rev-vdW-DF2 gives cubic cobalt mononitride (space group F-43m) (remark: not checked against measurements; has imaginary modes) a ΔfG at T = 200 °C, harmonic, referenced to Co(s) + N2(g) at p(N2) = 1 bar of 0.190 eV/atom, a ΔfG at T = 300 °C, harmonic, referenced to Co(s) + N2(g) at p(N2) = 1 bar of 0.231 eV/atom and a ΔfG at T = 400 °C, harmonic, referenced to Co(s) + N2(g) at p(N2) = 1 bar of 0.270 eV/atom.
DFT-r2SCAN predicts that an In atom (bonded to 5 O; 3.80 Å from the defect) at an O vacancy holding one H (charge -1; as H on metal; the missing O was bonded to 2 In and 2 Zn; nearest metals Zn at 1.9 Å, In at 2.1 Å, In at 2.1 Å, Zn at 2.5 Å and In at 3.2 Å) in amorphous mixed oxide of indium, gallium and zinc in the atomic proportions 5:1:6 (remark: such values missed their lab check, which had only other elements; a learned potential made the glass; it may ionize in a larger cell; metals trap two of the electrons, and in HSE06 such forms are almost never as stable as charge +1) has a C_Q (e²qQ/h) of ¹¹⁵In of -301 MHz and an EFG asymmetry parameter η of 0.63.
RPBE ΔSCF on r2SCAN+rVV10 geometries gives an N atom (in C2H6N; bonded to 2 C, and to Al of the surface) of the adsorbed product of the step SiMe3(NMe2) → SiMe3* + NMe2* on adsorbate-free Al(111) (adsorbed at an areal density of 0.91/nm²) (remark: not checked against measurements; the product may have lower forms) a N 1s core-level shift vs. N bound to 2 C and Si in gas-phase DMATMS after adding the work function of the adsorbate-free surface of -2.28 eV.
PBEsol + Boltzmann transport with a constant mean free path predicts that B1 lutetium monosulfide (r2SCAN-optimized geometry) (remark: not checked against measurements) has a three-axis-averaged transverse orbital Δρ/ρ(0) at Bℓ = 100 T nm (ℓ the mean free path) of 0.59 %, a three-axis-averaged transverse orbital Δρ/ρ(0) at Bℓ = 1000 T nm (ℓ the mean free path) of 11 %, a relative resistivity change from orbital motion in a longitudinal magnetic field, averaged over three axes at Bℓ = 100 T nm of 0.26 % and a relative resistivity change from orbital motion in a longitudinal magnetic field, averaged over three axes at Bℓ = 1000 T nm of 2.4 %.
r2SCAN on r2SCAN+rVV10 geometries predicts that a surface O atom (bonded to H and Hf, and to Sn of the adsorbate; donating an H bond to O; 1.7 Å below the adsorbate-free surface's top heavy atom; one of 2 alike) beside reacted Sn(NMe2)4 (turned into C8H25N4Sn (with H from the slab, on Hf and O)) on a-HfO2 (6.7 OH/nm²) (adsorbed at an areal density of 0.84/nm²) (remark: one small patch, and a learned potential made the glass; other products may be lower) has a Bader atomic charge q(O) in the electronic ground state of -1.34 e, a Q_Bader of O (final state, incl. core-hole charge) of -1.01 e and an initial-state ΔBE(O 1s) range across like atoms (max − min) of 0.06 eV.
rev-vdW-DF2 gives CH3CCH adsorbed on Si-terminated CoSi2(111) a nearest surface Si distance from adsorbate C of 1.87 Å, a nearest surface Co distance from adsorbate C of 2.09 Å, an internal C-H bond length of the adsorbate of 1.10 Å and a maximum C-C bond length within the adsorbate of 1.51 Å.
r2SCAN ΔSCF on r2SCAN+rVV10 geometries gives a surface O atom (bonded to 5 Al; 2.2 Å below the adsorbate-free surface's top heavy atom; one of 2 alike) beside reacted GaMe3 (split into CH3Ga (on O) and 2 × CH3 (on Al)) on Al2O3(0001) (α phase, clean surface) (adsorbed at an areal density of 0.73/nm²) (remark: its lab check passed, but had no case like this; other products may be lower) an O 1s binding energy (referenced to the vacuum level of the adsorbate-free surface, calibrated to one measured line) of 535.74 eV, an oxygen 1s core-electron binding energy shift (ΔCEBE) from the same level in the substrate of 0.40 eV, an initial-state contribution to the O 1s core-level shift relative to the substrate peak of 0.44 eV and a screening component of the substrate-referenced oxygen 1s binding-energy shift of -0.04 eV.
HSE06 on r2SCAN geometries predicts that an In atom (neighbours O at 2.09, 2.18, 2.19, 2.25, 2.30 and 2.37 Å; nearest metal Ga at 3.03 Å; 3.36 Å from the defect) at an O vacancy (charge +1; the missing O was bonded to 1 In, 1 Ga and 1 Zn; nearest metals In at 2.2 Å, Ga at 2.5 Å, Zn at 2.6 Å, Zn at 2.7 Å and In at 3.4 Å) in amorphous In-Ga-Zn oxide (In:Ga:Zn = 3:2:1) (remark: a learned potential made the glass; it may ionize in a larger cell; this form is never the stable one in HSE06) has a s-like net spin within the atom's PAW radius of 0.010 electrons, a p-projected spin density integrated over the atomic PAW sphere of 0.001 electrons and an atomic d spin population ρd within the PAW radius of 0.000 electrons.
LAK ΔSCF on r2SCAN geometries gives the O atom (of those within 4 Å) whose 1s level changes most at an O vacancy (charge +2) in amorphous mixed oxide of indium, gallium and zinc in the atomic proportions 10:1:1 (remark: not checked against measurements; a learned potential made the glass; some sites aren't minima in HSE06; some sites include a lasting rearrangement of the glass) a site-to-site variation (1σ) in the O 1s core-level shift across 16 sites of 0.34 eV.
PBEsol (partly with r2SCAN force constants) + T-matrix and Boltzmann transport gives phosphorus-site tellurium in zinc-blende indium phosphide (space group F-43m) (charge state +1, free-carrier scattering neglected, defect concentration 1 × 10²⁰ cm⁻³) (remark: the same calculation in r2SCAN missed its lab check on dopants that give free carriers) a mean phonon-defect scattering rate τ⁻¹ at 0.5 THz from the mass perturbation VM alone of 0.045 ns⁻¹, a mean phonon-defect scattering rate τ⁻¹ at 1 THz from the mass perturbation VM alone of 1.4 ns⁻¹, a mean phonon-defect scattering rate τ⁻¹ at 1.5 THz from the mass perturbation VM alone of 24 ns⁻¹, a mean phonon-defect scattering rate τ⁻¹ at 2 THz from the mass perturbation VM alone of 12 ns⁻¹ and a mean phonon-defect scattering rate τ⁻¹ at 3 THz from the mass perturbation VM alone of 2.3 ns⁻¹.
HSE06-D3//r2SCAN+rVV10 gives CO adsorbed on bare α-quartz SiO2(0001) with siloxane-bridge termination (adsorbed without dissociation, 0.70/nm²) (remark: not checked against measurements) a binding energy to the surface (negative if bound) of -0.16 eV.
HSE06 on r2SCAN+rVV10 geometries gives the 180° domain wall parallel to (11-20) in Al0.833Mg0.083Zr0.083N (wurtzite, P6_3mc) (armchair inversion domain boundary, single random configuration of 240 sites) (remark: not checked against measurements) a domain-wall energy of 250 mJ/m² and an average activation energy per unit wall area for moving a flat domain wall by one step of 228 mJ/m².
r2SCAN+rVV10 predicts that one Xe atom in OSG network (SiCOH) of composition Si32C16O48H32 whose bridging units are 25% CH2 (at the bottleneck window of one cell, a ring made up of 11 Si, 3 C and 8 O, centered 1.23 Å from the nearest atom of the guest-free glass, shortest contact r(Xe···H) = 2.44 Å) (remark: not checked against measurements; the glass is a bond-switching model) has a bottleneck energy of the easiest permeation path through the glass, relative to the permeant in vacuum of 2.38 eV, a percolation barrier for diffusion through the glass, measured from the deepest site of 2.78 eV and a change in the permeation barrier due to zero-point motion of 0.01 eV.
RPBE//rev-vdW-DF2 predicts that the reaction Al(C2H5)I2* → Al(C2H5)I* + I* on Al/Sc-terminated Al3Sc(111) has a transition-state energy relative to the adsorbed reactant of 0.10 eV and an Ea,app (from the gas-phase reactant) of -1.00 eV.
r2SCAN+rVV10 gives one H2 molecule in a-SiBCN (8 at.% H, Si28B24N54C8H10 supercell) (most stable site in a single supercell, center 2.82 Å from the nearest unperturbed host atom, shortest guest–host distance d(H–H) = 2.68 Å) (remark: not checked against measurements; the glass is a bond-switching model; for the intact gas, which may also react with the glass) an incorporation energy E_inc (free-gas reference, negative means bound) of -0.18 eV and a vibrational zero-point contribution to the solution energy E_sol of 0.05 eV.
TASK on r2SCAN+rVV10 geometries gives the Pt(001)/P4mm-BaTiO3(001)/Pt(001) junction in short circuit (9 cation planes thick, ending in TiO2, fcc Pt strained to fit the film, abrupt single-domain model, polarity named as it started) (remark: the same calculation in HSE06 missed its lab check; the film is so thin that its interfaces distort its middle; the film lost most of its polarization as it relaxed; carriers spilled into the film in r2SCAN+rVV10, so barriers and fields reflect a pinned band edge, not the interface) an EC − EF at the interface that the polarisation points away from of 0.07 eV, an electron injection barrier at the electrode to which the polarization points of 0.00 eV, a hole injection barrier at the electrode from which the polarization points away of 2.50 eV and a hole Schottky barrier height with polarization pointing toward the interface of 2.57 eV.
PBE0-D3(BJ)/SMD//B3LYP-D4 with no outer waters gives the aqueous conversion of C5H9NO4 (singlet, protonated at amine N and carboxyl O) to C5H9NO4 (singlet, closed by a hydrogen bond from an acidic OH to another of its oxygens, protonated at amine N and carboxyl O) (ligand, in any protonation state: L-glutamate) (remark: not checked against measurements) a standard Gibbs free energy change at 25 °C of -8.2 kJ/mol.
DD-PBE0 on HSE06 geometries predicts that zirconium-site lanthanum in monoclinic HZO (space group Pc) (polar orthorhombic, layer-by-layer Hf/Zr ordering on (001), defect charge 0, total spin 1/2, defect point group ≈ C1) (remark: a lower, rearranged state exists) has a net unpaired spin on all hafnium atoms combined of 0.00 electrons, a net unpaired spin on all lanthanum atoms combined of 0.03 electrons, a net unpaired spin on all oxygen atoms combined of 0.99 electrons and a net unpaired spin on all zirconium atoms combined of -0.02 electrons.
DFT-r2SCAN predicts that WSi2 (space group I4/mmm) (C11b structure, in tension along [100], other stresses relaxed) (remark: past the first instability in r2SCAN) has a minimum phonon frequency over q-points commensurate with a small supercell at a tensile strain of 15% (excluding acoustic modes at Γ, imaginary given as negative) of -2.03 THz.
LAK + Boltzmann transport with a constant mean free path predicts that tetragonal LaRhSi3 (space group I4mm) (r2SCAN-optimized geometry) (remark: not checked against measurements) has a three-axis-averaged transverse orbital Δρ/ρ(0) at Bℓ = 100 T nm (ℓ the mean free path) of 0.79 %, a three-axis-averaged transverse orbital Δρ/ρ(0) at Bℓ = 1000 T nm (ℓ the mean free path) of 31 %, a relative resistivity change from orbital motion in a longitudinal magnetic field, averaged over three axes at Bℓ = 100 T nm of 0.35 % and a relative resistivity change from orbital motion in a longitudinal magnetic field, averaged over three axes at Bℓ = 1000 T nm of 12 %.
r2SCAN+rVV10//rev-vdW-DF2 predicts that SiHCH3(ads) → CH3(ads) + SiH(ads) on Co(0001) (remark: the same calculation in rev-vdW-DF2 missed its lab check) has a transition-state energy relative to the adsorbed reactant of 1.13 eV.
ωB97M-V without VV10//ωB97X-D3(BJ) predicts that gaseous Si(OH)2(OMe)2 (name: dihydroxydimethoxysilane) has a μ_tot of 0.24 D.
DFT-PBEsol predicts that the solute Mn on the (111) surface of cubic copper (space group Fm-3m) (vicinal (332) face without reconstruction, 11.7 Å terraces separated by close-packed B ledges (triangular microfacets), one Mn solute per 7.6 Å of ledge, replacing an outermost-layer Cu atom at the foot of the ledge) (remark: converged only to about 0.04 eV) has a work function change relative to the clean surface of 0.07 eV.
r2SCAN+rVV10 predicts that germanium-doped Hf0.25Zr0.75O2 in the polar Pca2_1 phase, Ge on 6.25% of cation sites (σ = 0, one Zr23Hf7Ge2O64 SQS supercell, coherent polarization reversal with polar/spacer layer exchange) (remark: the band's highest image may be no saddle; another path to the same state is lower) has an average volume per cation in the transition-state structure of 35.81 Å^3 and a calculated bandgap energy (at the transition state) of 4.6 eV.